{"formula": "trigonal Y3Al7C7", "sg": "No. 147", "xc": "r²SCAN", "calculated density [g/cm3]": 4.05, "E_coh per atom [eV per atom]": 5.71, "density of states at the Fermi energy [per eV per atom]": 0.145}
{"formula": "hexagonal MnPdSi", "sg": "No. 189", "xc": "r²SCAN", "calculated density [g/cm3]": 7.34, "signed distance to the hull of all other phases (positive above) [meV atom⁻¹]": 1, "E_coh per atom [eV per atom]": 4.53, "density of states at the Fermi energy [per eV per atom]": 0.22}
{"formula": "orthorhombic GaO", "sg": "No. 61", "xc": "r2SCAN+rVV10", "calculated density [g/cm3]": 5.04, "signed distance to the hull of all other phases (positive above) [meV atom⁻¹]": -7, "E_coh per atom [eV per atom]": 4.74}
{"formula": "huntite-type YAl3(BO3)4", "xc": "r²SCAN", "calculated density [g/cm3]": 3.75, "signed distance to the hull of all other phases (positive above) [meV atom⁻¹]": -21, "E_coh per atom [eV per atom]": 6.75, "experiment": "density 3.72 g/cm³ (huntite type, single crystal)"}
{"formula": "IrAsTe", "sg": "P213", "xc": "r²SCAN", "calculated density [g/cm3]": 10.98, "signed distance to the hull of all other phases (positive above) [meV atom⁻¹]": -52, "E_coh per atom [eV per atom]": 4.59, "experiment": "IrAsTe (pyrite type, Pa-3): density 11.19 g/cm³ (298 K, X-ray density)"}
{"formula": "tetragonal Ba2CaH2Te2", "sg": "No. 139", "xc": "r²SCAN", "calculated density [g/cm3]": 4.48, "signed distance to the hull of all other phases (positive above) [meV atom⁻¹]": 131, "E_coh per atom [eV per atom]": 3.56}
{"formula": "trigonal Ba2SeCl2", "sg": "No. 164", "xc": "r2SCAN+rVV10", "calculated density [g/cm3]": 4.18, "signed distance to the hull of all other phases (positive above) [meV atom⁻¹]": 36, "E_coh per atom [eV per atom]": 4.70}
{"formula": "rhombohedral LiInSe2", "sg": "No. 166", "xc": "r²SCAN", "calculated density [g/cm3]": 5.35, "signed distance to the hull of all other phases (positive above) [meV atom⁻¹]": 65, "E_coh per atom [eV per atom]": 3.24, "experiment": "LiInSe2 (orthorhombic, Pna21): density 4.47 g/cm³"}